Computed values

When [Fe(C2H3O2)2(H2O)4] dissolved in water (octahedral, quintet, ligand bound by 2 carboxyl O; ligand, in any protonation state: acetate) is calculated with ωB97M-V/SMD//B3LYP-D4 with no outer waters, the orbital energy of the HOMO is -8.251 eV, the E(LUMO) (may correspond to a diffuse state) is 0.621 eV, the implicit solvation energy is -140.5 kJ/mol and the total dipole μ_tot is 9.31 D.
When aqueous [WOF(OH)3]⁻ (distorted trigonal bipyramidal, doublet) is calculated with B3LYP-D4/C-PCM with no outer waters, the oxygen–hydrogen bond length for the most positive hydrogen is 0.970 Å, the zero-point energy correction is 116.8 kJ/mol and the coordination number of the W center is 5.
When the Se–vacancy complex (Se_As–V_Ga) in cubic GaAs (charge -1, spin 1/2, about Cs symmetry, nucleus: Ga with 4 As at 2.46 to 2.50 Å, 2.47 Å from the atom with the most spin, mean of 2 alike) is calculated with HSE06 (remark: probably depends on the cell's size; the isotropic part lacks core polarization), the gallium-69 hyperfine parameter along the principal axis of weakest coupling is 11.6 MHz, the intermediate-magnitude principal value of the ⁶⁹Ga hyperfine tensor is 14.4 MHz and the ⁶⁹Ga A-tensor eigenvalue of largest magnitude is 45.2 MHz.
When Re on Ga's site in wurtzite GaN [P63mc] (charge +2, spin 1, about C3v symmetry, nucleus: N with 1 Re at 1.94 Å and 3 Ga at 2.03 Å, 1.94 Å from the atom with the most spin) is calculated with r2SCAN on HSE06 geometries, the CQ(¹⁴N) is 0.57 MHz and the Voronoi spin population of the atom is 0.113 electrons.